Simulation summary

We ran HSE06 on Bi on a lattice site (Bi_{Si}) in Si-III (Bi doping level: 6.25%) and found that its calculated electronic gap between occupied and empty levels is 0.000 eV.
We ran PBEsol on InGaP2 (Cmmm) and found that its E_form is -0.22 eV per atom.
We ran r2SCAN on Bi substituting for Cd in RbCdZrF7 (Cmcm) (1 in 4) and found that its total spin moment m_s of the cell is 1 μ_B.
When P substituting for S (2-fold site) in a sheet of Sn2S3 (1 in 18) is calculated with MACE-MPA-0 (machine-learned potential), the substitutional energy is 1.41 eV.
When Sr6Rh2Ag (P-31m) is calculated with PBEsol, the mean atomic volume is 37.1 Å^3/atom.
We ran PBEsol on a (010)-oriented surface of La8AgGa2 (C2/m) (d_slab = 7.7 Å) and found that its work function Φ is 3.13 eV.
We ran HSE06 on Lu4SO7 (Cm) and found that its Voigt–Reuss–Hill shear modulus is 49.16 GPa, its Hill-averaged Young's modulus is 128.8 GPa, its E_mix (ref. LuO2 and LuS2, both C2/m) is 210.8 meV/atom, its Voigt-Reuss-Hill Poisson ratio ν_VRH is 0.310, its v_L (polycrystal) is 4.547 km s⁻¹ and its transverse sound velocity v_t of the polycrystalline aggregate is 2.384 km s⁻¹.
When Hf3Ni7 (P-1) is calculated with r2SCAN, the unit-cell edge length a is 6.457 Å, the unit cell dimension b is 6.528 Å and the unit-cell parameter c is 7.549 Å.
We ran EAM (force field) on MgTiAuAg (F-43m) and found that its bulk modulus B is 113 GPa.
We ran r2SCAN on Se substituting for O (Se_{O}) (next to 4 Sc) in ScO2 (C2/m) (1-in-16 replacement) and found that its substitutional energy is 6.54 eV.
When vanadium substituting for Ge in orthorhombic MgGeN2 (Pna2_1) (1-in-8 replacement) is calculated with LDA, the total spin moment m_s of the cell is 1 μ_B and the largest atomic spin magnetic moment is 0.998 μ_B.
When PdNb2S6 (C2/m) is calculated with HISS, the electronic density of states near the Fermi level (within about 0.4 eV) is 0.040 states/eV per atom.
We ran r2SCAN on Y3Sb2Se (P-3m1) and found that its electronic density of states near the Fermi level (within about 0.2 eV) is 0.305 states/eV per atom.
We ran HSE06 on a neutral Zn vacancy (site 2 of 4) in YSc3Zn8 (P3m1) (36-atom cell) and found that its electronic density of states near the Fermi level (within about 0.4 eV) is 0.564 states/eV per atom.
We ran PBEsol on a (10-10)-oriented surface of TiRhAs (P-62m) (d_slab = 11.1 Å) and found that its electronic density of states near the Fermi level (within about 0.2 eV) is 0.974 states/eV per atom.
We ran N12 on a (110)-oriented surface of Pt3Pd2 (I4/mmm) (d_slab = 7.8 Å) and found that its work function Φ is 5.11 eV.
We ran HISS on Ga5As3Se3 (Pmm2) and found that its elastic-constant Debye temperature T_D is 293.5 K.
When the (100) surface of IrGeSe (P21) (11.2 Å film) is calculated with HSE12s (remark: doubtful: it includes the strain energy of another functional's geometry), the surface formation energy is 0.99 J m⁻².
We ran rVV10 on a sheet of BiInTe3 (P21/m) (1 layer) and found that its m_e* is 0.23 m0.
When Mg7AlPt4 (C2/m) (close dopant pair) is calculated with PBEsol, the electronic density of states near the Fermi level (within about 0.4 eV) is 0.329 states/eV per atom.
We ran LDA on the (101) surface of La2NiAl4Ge2 (I4/mmm) (16.6 Å film) and found that its work function Φ is 3.69 eV.
When Mg substituting for Sc (Mg_{Sc}) (14-fold site) in Sc3VRu4 (P4/mmm) (1-in-12 replacement) is calculated with HSE06, the substitutional energy is 1.50 eV.
When CsRbSr2Sb2 (P4mm) is calculated with r2SCAN+D4, the mean atomic volume is 46.8 Å^3/atom.
When a (001)-oriented surface of LiBeN (P2_1/c) (d_slab = 4.7 Å) is calculated with PBEsol+D3(BJ) (remark: doubtful: it includes the strain energy of another functional's geometry), the surface formation energy is 3.06 J m⁻².